DFT results

trigonal Sc2C [No. 164]
functional: LAK
near-Fermi-level density of states (DOS, window half-width ≈ 0.2 eV): 0.658 states/eV per atom
mean magnitude of the group velocity on the Fermi surface: 2.290 10⁵ m/s

monoclinic RuO4 [No. 15], biaxially strained by -2% in the (001) plane
functional: HSE06+D3
lattice parameter along the a axis: 9.215 Å
b lattice parameter: 4.426 Å
lattice constant c: 8.677 Å
ρ: 3.451 g cm⁻³
mean distance to the closest neighbouring atom: 1.670 Å
smallest first-neighbour distance of oxygen: 1.669 Å
measured: unstrained RuO4 (monoclinic, C2/c): density = 3.29 g/cm³ (298 K)

tetragonal GeV2C2Sn [No. 119]
functional: DFT-PBEsol
formation energy per atom: 0.7 eV per atom

hexagonal LaF3 [No. 194], uniaxial strain ε = +2% along [0001]
functional: DFT-PBEsol
calculated smallest direct gap: 6.235 eV
measured: unstrained LaF3 (P-3c1): band gap = 9.7 eV

tetragonal NiMnSi4 [No. 123]
functional: SCAN
near-Fermi-level density of states (DOS, window half-width ≈ 0.2 eV): 0.443 states/eV per atom

orthorhombic InB6N4As3 [No. 44], biaxially strained by -1.6% in the (010) plane
functional: DFT-r2SCAN
near-Fermi-level density of states (DOS, window half-width ≈ 0.4 eV): 0.056 states/eV per atom
strain energy: 8.272 meV/atom
average in-plane stress (σxx + σyy)/2 (tensile > 0): -7.928 GPa

trigonal HfTiScN [No. 164]
functional: PET-MAD-S 1.6 (machine-learned potential)
lowest zone-center optical phonon frequency (negative if imaginary): 44.20 1/cm

cubic HfS2 [No. 205]
functional: r²SCAN+D3(BJ)
V/N: 20 A^3/atom

orthorhombic Ag2GeTe3 [No. 36], biaxially strained by -4.5% in the (100) plane
functional: CHGNet 0.3.0 (machine-learned potential)
remark: doubtful: it relaxed to a cell whose proportions differ from the given one's by over 8%
strain energy: 4.156 meV/atom
average in-plane stress (σxx + σyy)/2 (tensile > 0): -0.354 GPa

tetragonal Ga5Ni2Pt2Ru [No. 99], at p = 2 GPa
functional: DFT-r2SCAN
relative change in volume ΔV/V0: -1.032 %

RuIrNi4Si6 [Pmm2]
functional: DFT-r2SCAN
bulk modulus: 208 GPa

cubic AlFeRuCu [No. 216]
functional: MACE-MPA-0 (machine-learned potential)
V/N: 13 A^3/atom